{"formula": "Ba2SrHfTi2O9", "sg": "Cmmm", "xc": "r²SCAN", "remark": "doubtful: the cell and its end members may not have kept one structure", "energy of mixing from Ba2SrTi3O9 and Ba2SrHf3O9 in the Cmmm structure [meV/atom]": 9.042}
{"formula": "Ba2SrHf2TiO9", "sg": "Cmmm, #65", "xc": "PBEsol", "remark": "doubtful: the cell and its end members may not have kept one structure", "energy of mixing from Ba2SrTi3O9 and Ba2SrHf3O9 in the Cmmm structure [meV/atom]": 5.345}